DFT results

crystal; symmetry; case; measured; method; result
BaAl2SnO6; I-42m; -; -; r2SCAN meta-GGA; "cell parameter a 5.406 angstrom; c-axis length 7.485 angstrom; density ρ 6.164 g/cm³; mean nearest-neighbour (NN) spacing 2.019 angstrom"
Si2GeSn; Pmma; +1.6% [100] uniaxial strain; -; DFT-LDA; "cell parameter a 4.065 angstrom; lattice constant b 4.045 angstrom; c-axis length 11.45 angstrom; density ρ 4.365 g/cm³; mean nearest-neighbour (NN) spacing 2.443 angstrom; min. Si–1NN distance 2.390 angstrom"
hafnium zirconium nitride (HfZr2N3); P2_1/m; -; -; DFT (PBE); "cell parameter a 5.613 angstrom; lattice constant b 3.233 angstrom; c-axis length 7.930 angstrom; density ρ 9.300 g/cm³; mean nearest-neighbour (NN) spacing 2.265 angstrom; angle β between the conventional lattice vectors a and c 90.04 °"
lanthanum iron tungsten oxide (La3FeWO9); P6_3; -; -; PBE+U; "cell parameter a 9.548 angstrom; c-axis length 5.391 angstrom"
CdZnSeTe; P3m1; -; -; DFT (PBEsol); "cell parameter a 4.256 angstrom; c-axis length 7.110 angstrom; density ρ 5.723 g/cm³; mean nearest-neighbour (NN) spacing 2.582 angstrom"
Al2NP; R-3m; -; -; DFT (PBE); "cell parameter a 3.165 angstrom; c-axis length 16.68 angstrom; density ρ 3.406 g/cm³; mean nearest-neighbour (NN) spacing 2.235 angstrom"
CuGaBTe4; I-4; -2% [001] uniaxial strain; -; DFT (PBE); "cell parameter a 5.569 angstrom; c-axis length 11.82 angstrom; density ρ 5.928 g/cm³; mean nearest-neighbour (NN) spacing 2.390 angstrom; min. Te–1NN distance 2.297 angstrom; distance from tellurium to the furthest atom in its first coordination sphere 2.663 angstrom"
NiTeSe; P3m1; -; NiTeSe (kitkaite, P-3m1): density 7.22 g/cm³ (natural mineral); PBE+D3(BJ); "cell parameter a 3.703 angstrom; c-axis length 4.877 angstrom; density ρ 7.606 g/cm³; mean nearest-neighbour (NN) spacing 2.467 angstrom"
rubidium manganese vanadium oxide (RbMn4VO7); Cmc2_1; -; -; PBE+U; "cell parameter a 6.317 angstrom; lattice constant b 10.84 angstrom; c-axis length 10.13 angstrom"
rock-salt SrTe; Fm-3m; -; a = 6.66 Å (cF8), density 4.83 g/cm³ (rock-salt); DFT (PBEsol); "cell parameter a 6.615 angstrom; density ρ 4.938 g/cm³; mean nearest-neighbour (NN) spacing 3.308 angstrom"
tin tungsten oxide (SnWO5); Pm; under an applied pressure of 5 GPa; -; r2SCAN meta-GGA; "cell parameter a 6.299 angstrom; lattice constant b 3.743 angstrom; c-axis length 7.357 angstrom; density ρ 7.327 g/cm³; mean nearest-neighbour (NN) spacing 1.879 angstrom; average distance from the Sn site to its 6 nearest neighbors 2.046 angstrom"
InGa2N2Sb; Imm2; -; -; DFT (PBEsol); "cell parameter a 3.185 angstrom; lattice constant b 12.17 angstrom; c-axis length 5.262 angstrom; density ρ 6.577 g/cm³; mean nearest-neighbour (NN) spacing 2.155 angstrom; min. Ga–1NN distance 1.913 angstrom"
InAlP2; P-4m2; +2% biaxial strain in the (001) plane; -; DFT (PBEsol); "cell parameter a 4.091 angstrom; c-axis length 11.08 angstrom; density ρ 3.650 g/cm³; mean nearest-neighbour (NN) spacing 2.452 angstrom; min. Al–1NN distance 2.402 angstrom; distance from aluminum to the furthest atom in its first coordination sphere 2.412 angstrom"
lead zirconium niobium oxide (Pb2ZrNbO6); P4/mmm; -; -; DFT (PBEsol); "cell parameter a 4.091 angstrom; c-axis length 8.188 angstrom; density ρ 8.417 g/cm³; mean nearest-neighbour (NN) spacing 2.198 angstrom; min. Pb–1NN distance 2.887 angstrom; distance from lead to the furthest atom in its first coordination sphere 2.901 angstrom"
neodymium manganese iron germanide (Nd2Mn3FeGe4); P-4m2; -; -; DFT (PBE); "cell parameter a 3.998 angstrom; c-axis length 10.95 angstrom"
GeSiCSn; R3m; -2% equibiaxial strain in (0001); -; DFT (PBE); "cell parameter a 3.695 angstrom; c-axis length 18.70 angstrom; density ρ 5.213 g/cm³; mean nearest-neighbour (NN) spacing 2.097 angstrom; min. Si–1NN distance 1.900 angstrom; distance from silicon to the furthest atom in its first coordination sphere 1.900 angstrom"